DFT results

According to r2SCAN+D3(BJ), SrZn3Ga in I4mm has a mean density of states in a window of roughly ±0.2 eV centred on E_F of 0.402 states/eV per atom. At the HSEsol level, Rh2In2Sn in P-3m1 shows a mean density of states in a window of roughly ±0.2 eV centred on E_F of 0.328 states/eV per atom, a VRH shear modulus G of 61.25 GPa, a modulus of elasticity (Hill average) of 161.8 GPa, a C11 of 228.6 GPa, a C12 of 115.6 GPa and a C13 of 102.7 GPa. According to LDA, CrAu2Pd in P4/mmm has a mean density of states in a window of roughly ±0.2 eV centred on E_F of 0.623 states/eV per atom, an average electron speed at the Fermi level of 3.262 10⁵ m/s, a spin polarization near the Fermi level of 84.09 % and a highest spin magnetic moment among all atomic sites of 3.625 μB. At the TM level, TiV4W in F-43m (biaxially strained by +2% in the (001) plane, cell otherwise fixed) shows a mean density of states in a window of roughly ±0.2 eV centred on E_F of 1.631 states/eV per atom, an E_strained − E_unstrained of 13.55 meV per atom and an average in-plane stress (σ_xx + σ_yy)/2 (tensile > 0) of 7.332 GPa. According to optB86b-vdW, ScPt2Zn in I4/mmm (uniaxial strain ε = -2.25% along [100]) has a mean density of states in a window of roughly ±0.2 eV centred on E_F of 0.301 states/eV per atom and an average electron speed at the Fermi level of 7.205 10⁵ m/s. According to r²SCAN, SrAg2Ga in R-3m (uniaxial strain ε = -1.6% along [1-100]) has a mean density of states in a window of roughly ±0.2 eV centred on E_F of 0.467 states/eV per atom, an average electron speed at the Fermi level of 7.063 10⁵ m/s, an E_strained − E_unstrained of 1.755 meV per atom and a σ_uniaxial (tensile > 0) of -1.322 GPa. At the r²SCAN level, AuIn2Ga in R3m shows a mean density of states in a window of roughly ±0.2 eV centred on E_F of 0.350 states/eV per atom, an average electron speed at the Fermi level of 11.18 10⁵ m/s, an isotropically averaged Drude plasma energy of 7.497 eV, an intraband plasma energy for polarisation parallel to the basal plane of 7.185 eV, a ħω_p,c of 8.084 eV and a directionally averaged resistivity–mean free path product of 10.97 10⁻¹⁶ Ω m². According to HSE12s, Hf2Sn in I4/mmm has a mean density of states in a window of roughly ±0.2 eV centred on E_F of 0.346 states/eV per atom and an average electron speed at the Fermi level of 4.304 10⁵ m/s. According to PBEsol, Mo3Ru2Cu in P4/mmm has a mean density of states in a window of roughly ±0.2 eV centred on E_F of 0.945 states/eV per atom, a VRH shear modulus G of 114.0 GPa, a modulus of elasticity (Hill average) of 299.3 GPa, a C11 of 465.9 GPa, a C12 of 126.0 GPa and a C13 of 213.9 GPa. According to HSE06, Pt4GeSi in P4/mmm has a mean density of states in a window of roughly ±0.2 eV centred on E_F of 0.197 states/eV per atom. At the rev-vdW-DF2 level, WAg2 in Immm shows a mean density of states in a window of roughly ±0.2 eV centred on E_F of 1.228 states/eV per atom and an average electron speed at the Fermi level of 2.866 10⁵ m/s. At the WC level, Y4RuZn3 in P4/mmm (constrained to the Y4RuCu3 lattice) shows a mean density of states in a window of roughly ±0.2 eV centred on E_F of 0.862 states/eV per atom. According to revTPSS, NbWGe2Si2 in P4mm has a mean density of states in a window of roughly ±0.2 eV centred on E_F of 0.255 states/eV per atom. According to WC+SOC, Ba2Y2LiAg3 in I4mm (uniaxial strain ε = -0.5% along [001]) has a mean density of states in a window of roughly ±0.2 eV centred on E_F of 0.922 states/eV per atom. According to r²SCAN, Sr3Ga2SnSi in Imm2 has a mean density of states in a window of roughly ±0.2 eV centred on E_F of 0.277 states/eV per atom. At the WC level, Sc2ZnAl in P4/mmm (ε_biax = +1% in the (110) plane) shows a mean density of states in a window of roughly ±0.2 eV centred on E_F of 0.657 states/eV per atom and an average electron speed at the Fermi level of 3.402 10⁵ m/s. According to HSE06, hexagonal close-packed Ti has a mean density of states in a window of roughly ±0.2 eV centred on E_F of 0.564 states/eV per atom and an average electron speed at the Fermi level of 4.223 10⁵ m/s. According to r²SCAN, MgCdSn2SbAs3 in Cm has a mean density of states in a window of roughly ±0.2 eV centred on E_F of 0.046 states/eV per atom. According to HSE06, Cu3In in Pm-3m (constrained to the Cu3Al lattice) has a mean density of states in a window of roughly ±0.2 eV centred on E_F of 0.219 states/eV per atom and an average electron speed at the Fermi level of 14.45 10⁵ m/s. According to HSE06, ZrWN in Imma (constrained to the TiWN lattice) has a mean density of states in a window of roughly ±0.2 eV centred on E_F of 0.288 states/eV per atom. According to WC, TaCu3 in Pm-3m (constrained to the VCu3 lattice) has a mean density of states in a window of roughly ±0.2 eV centred on E_F of 1.439 states/eV per atom and an average electron speed at the Fermi level of 2.462 10⁵ m/s. According to r²SCAN, MnCo3Ga4 in P4/mmm (remark: doubtful: the cells may be in different spin or electronic states, so their differences needn't come from the stated change) has a mean density of states in a window of roughly ±0.2 eV centred on E_F of 0.432 states/eV per atom, a spin polarization near the Fermi level of -3.95 % and a highest spin magnetic moment among all atomic sites of 3.332 μB. According to LDA, Y4Ru3Pd in P4/mmm has a mean density of states in a window of roughly ±0.2 eV centred on E_F of 0.474 states/eV per atom. According to HSE06, La3CoSb in Pm-3m has a mean density of states in a window of roughly ±0.2 eV centred on E_F of 0.631 states/eV per atom.